First-principles data

We ran r2SCAN+U on triclinic MnAsO2 in #2 and found that its mean Bader charge (Mn) is 1.78 e, its mean Bader charge (As) is 0.67 e and its mean Bader charge (O) is -1.23 e.

When Nb2CuAs in P21/m is calculated with r2SCAN, the plasma frequency is 2.26 eV, the rms Fermi velocity is 3.13 ×10⁵ m/s, the resistivity times mean free path is 34.8 ×10⁻¹⁶ Ω m², the lowest plasma frequency is 1.95 eV, the highest plasma frequency is 2.44 eV and the resistivity times mean free path along best axis is 29.6 ×10⁻¹⁶ Ω m².

When monoclinic C12H14N2O6S in #15 is calculated with r2SCAN+rVV10 shifted to the HSE06 gap, the refractive index at long wavelengths is 1.69, the electronic permittivity is 2.86, the refractive index at 589 nm is 1.72, the birefringence at long wavelengths is 0.262, the birefringence at 589 nm is 0.292 and the Abbe number is 30.

We ran r2SCAN on orthorhombic SrPdCuZn2 in #44 and found that its resistivity times mean free path along worst axis is 18.1 ×10⁻¹⁶ Ω m².

We ran r2SCAN on orthorhombic ScAg2 in #63 and found that its formation energy is -0.19 eV/atom.

We ran r2SCAN on monoclinic Cm(OH)2Br in #11 and found that its electrons per atom (filled shells, H 1s) is 0.3, its band centre from the valence band top (filled shells, H 1s) is -5.91 eV, its electrons per atom (filled shells, Br 4p) is 5.4 and its band centre from the valence band top (filled shells, Br 4p) is -1.44 eV.

We ran r2SCAN on monoclinic Na3LiPu2O6 in #12 and found that its electron density of states mass is 12 m_e, its effective density of conduction states at 300 K is 1.1e+21 per cm³, its distance to the next conduction band of its spin is 0.01 eV, its hole mass is 18 m_e, its hole density of states mass is 22 m_e and its effective density of valence states at 300 K is 2.6e+21 per cm³.

When MoFe14Ge in Cmmm is calculated with r2SCAN, the formation energy is 0.02 eV/atom.

We ran r2SCAN on tetragonal TiNiGe2 in #129 and found that its interband ε2 (0.5 eV) is 68, its interband ε2 (0.75 eV) is 42, its interband ε2 (1 eV) is 38, its interband ε2 (1.25 eV) is 33, its interband ε2 (1.5 eV) is 29 and its interband ε2 (2 eV) is 23.

When aubertite (CuAl(SO4)2Cl·14H2O) is calculated with r2SCAN+U+rVV10, the mean Bader basin volume (Cu) is 9.2 Å³, the mean Bader basin volume (Al) is 3.1 Å³, the mean Bader basin volume (H) is 1.6 Å³, the mean Bader basin volume (S) is 3.6 Å³, the mean Bader basin volume (Cl) is 32.2 Å³ and the mean Bader basin volume (O) is 17.4 Å³.

We ran r2SCAN on tetragonal LaRhAuAl2 in #129 and found that its mean Bader basin volume (La) is 21.6 Å³, its mean Bader basin volume (Rh) is 25.5 Å³, its mean Bader basin volume (Au) is 34.5 Å³ and its mean Bader basin volume (Al) is 8.6 Å³.

When monoclinic Sc3MnSi3 in #12 is calculated with r2SCAN, the resistivity times mean free path along worst axis is 56.6 ×10⁻¹⁶ Ω m².

When Zr2Pt3CuSi4 in P-4m2 is calculated with r2SCAN (remark: metallic, and in good metals electrons carry most of the heat), the bulk over shear modulus is 2.35, the longitudinal sound speed is 5.41 km/s, the transverse sound speed is 2.82 km/s, the mean sound speed is 3.15 km/s, the Debye temperature is 375 K and the minimum lattice thermal conductivity is 0.98 W/(m K).

We ran r2SCAN on tetragonal Pt5GeSb in #123 and found that its formation energy is -0.28 eV/atom.

We ran r2SCAN+rVV10 on trigonal W2MoTe2Se4 in #156 and found that its field gradient Vzz (Mo) is -8.03 ×10²¹ V/m², its field gradient's asymmetry (Mo) is 0.00, its quadrupole coupling size (Mo) is 4.27 MHz and its highest NQR line (Mo) is 1.28 MHz.

We ran HSE06 on monoclinic Rb2CoBr2F2 in #12 and found that its sizes of the largest moments within atomic spheres (Co) is 2.53 μB.

When monoclinic KAsSeS in #9 is calculated with HSE06, the calculated band gap is 2.27 eV.

When tetragonal K4Al2Nb11O20F in #139 is calculated with r2SCAN, the mean Bader charge (K) is 0.87 e, the mean Bader charge (Al) is 2.56 e, the mean Bader charge (Nb) is 1.77 e, the mean Bader charge (O) is -1.36 e and the mean Bader charge (F) is -0.84 e.

We ran r2SCAN on orthorhombic Li2ZnN2H2 in #60 and found that its formation energy is -0.50 eV/atom.

We ran r2SCAN on trigonal InNb6S8 in #147 and found that its resistivity times mean free path along worst axis is 673 ×10⁻¹⁶ Ω m².

When cubic Cs2TlPdF6 in #225 is calculated with HSE06, the calculated least direct gap is 0.86 eV.

When triclinic Ba16Nb5N19 in #2 is calculated with r2SCAN, the bulk over shear modulus is 2.65, the longitudinal sound speed is 3.99 km/s, the transverse sound speed is 2.00 km/s, the mean sound speed is 2.24 km/s, the Debye temperature is 241 K and the minimum lattice thermal conductivity is 0.58 W/(m K).

We ran r2SCAN+rVV10 on monoclinic K2Np2VS6 in #12 and found that its sizes of spin moments (with spin-orbit coupling, Np) is 2.92 μB, its sizes of spin moments (with spin-orbit coupling, V) is 2.23 μB and its net spin moment (with spin-orbit coupling) is 8.73 μB per formula unit.

When tetragonal LiAcPt2In in #119 is calculated with r2SCAN, the electrons per atom (filled shells, Ac 6d) is 2.1, the band centre from the Fermi level (filled shells, Ac 6d) is -3.16 eV, the electrons per atom (filled shells, Ac 5f) is 0.5, the band centre from the Fermi level (filled shells, Ac 5f) is -2.87 eV, the electrons per atom (filled shells, Pt 5d) is 9.1 and the band centre from the Fermi level (filled shells, Pt 5d) is -3.16 eV.

When Sc8Ru2Al in Imm2 is calculated with r2SCAN, the states at the Fermi level per eV per atom of its element (Sc 3d) is 0.70, the states at the Fermi level per eV per atom of its element (Ru 4d) is 0.23 and the states at the Fermi level per eV per atom of its element (Al 3p) is 0.18.

We ran r2SCAN+rVV10 on triclinic C16H11F3O in #2 and found that its mean electron effective mass is 8.60 m_e.

We ran r2SCAN+rVV10 on trigonal KCdAsCl6 in #149 and found that its nearest neighbours (As–Cl) is 2.51 Å, its nearest neighbours (Cd–Cl) is 2.62 Å and its nearest neighbours (K–Cl) is 3.08 Å.

We ran r2SCAN on cubic Rb2KVH6 in #225 and found that its mean electron effective mass is 35.00 m_e.

We ran r2SCAN on orthorhombic AgAl5 in #47 and found that its permittivity at 633 nm (ε1) is -36 and its permittivity at 633 nm (ε2) is 28.

We ran r2SCAN on Y5Ni2Ga in I4/mcm and found that its nearest neighbours (Ni–Ni) is 2.66 Å, its nearest neighbours (Y–Ni) is 2.85 Å and its nearest neighbours (Y–Ga) is 3.20 Å.

We ran r2SCAN on triclinic Fe2Al13 in #2 and found that its calculated band gap is 0.00 eV.

When Sc3SbP in Pmmn is calculated with r2SCAN, the elastic constant (C44) is 15.7 GPa, the elastic constant (C55) is 64.6 GPa and the elastic constant (C66) is 56.4 GPa.